Calculated properties

rhombohedral Cu₂Ti₃Sb(PO₄)₆ (No. 146); HSE; computed E_g (direct): 1.34 eV; computed electronic band gap E_g with SOC included: 1.30 eV
monoclinic Na₂CaZn₂Se₄ (sodium calcium zinc selenide) (No. 12); HSE; computed E_g (direct): 2.65 eV; computed electronic band gap E_g with SOC included: 2.58 eV